Task: estimate the optB88-vdW result for Mg2Si (magnesium silicide) (P-62m).
Answer: density of states within about 0.4 eV of the Fermi level 0.236 states/eV per atom

Q: What does HSE12s give for Ag3BiSe4 (silver bismuth selenide) (I-42m)?
A: The density of states within about 0.4 eV of the Fermi level is 0.155 states/eV per atom.

Task: estimate the GGA-PBEsol result for a copper substitutional on silver in intermetallic Mg13Ag2 (P-1) (1 in every 6 substituted).
Answer: density of states within about 0.4 eV of the Fermi level 0.366 states/eV per atom

Task: estimate the HSE result for a titanium substitutional on yttrium in intermetallic Mg3Y3Rh2Zn (P31m) (1 in every 9 substituted).
Answer: density of states within about 0.4 eV of the Fermi level 0.577 states/eV per atom

Task: estimate the HSE result for intermetallic Fe4Co7Pt3 (P4mm).
Answer: density of states within about 0.4 eV of the Fermi level 0.287 states/eV per atom, spin polarisation near the Fermi level -29.71 % and largest spin moment on one atom 3.323 μB

Task: estimate the r2SCAN+rVV10 result for Mg2Co2Ge (P4/mbm).
Answer: density of states within about 0.4 eV of the Fermi level 0.552 states/eV per atom, spin polarisation near the Fermi level 0.07 % and largest spin moment on one atom 0.578 μB

Task: estimate the HSEsol result for an aluminum substitutional on hafnium in B1 HfC (1 in every 16 substituted).
Answer: density of states within about 0.4 eV of the Fermi level 0.142 states/eV per atom

Q: What does vdW-DF-cx give for intermetallic TiWAl6 (C2/m)?
A: The density of states within about 0.4 eV of the Fermi level is 0.306 states/eV per atom.

Task: estimate the rev-vdW-DF2 result for ordered Zr0.8Ti0.2C (C2/m).
Answer: density of states within about 0.4 eV of the Fermi level 0.169 states/eV per atom

Q: What does GGA-PBEsol give for a neutral phosphorus vacancy defect (site 3 of 3) in Ca2Cu6P5 (calcium copper phosphide) (I4/mmm) (supercell of 26 atoms)?
A: The density of states within about 0.4 eV of the Fermi level is 0.238 states/eV per atom.

Q: What does GGA-PBEsol give for intermetallic LaCuAl3 (Fmm2)?
A: The density of states within about 0.4 eV of the Fermi level is 0.297 states/eV per atom, the shear modulus (Hill average) is 57.36 GPa, the Young's modulus (Hill average) is 141.2 GPa, the Poisson's ratio (Hill average) is 0.231, the longitudinal speed of sound in a polycrystal is 5.784 km/s and the transverse speed of sound in a polycrystal is 3.419 km/s.

Task: estimate the HSE12s result for a neutral B vacancy in Nb2FeB2 (P4/mbm) (30-atom cell).
Answer: density of states within about 0.4 eV of the Fermi level 0.249 states/eV per atom, spin polarisation near the Fermi level 2.17 %, net spin moment of the cell 14.18 μB and largest spin moment on one atom 3.338 μB